[r2SCAN] Co2NiZn8 (Immm): volume = 13.1 Å³ per atom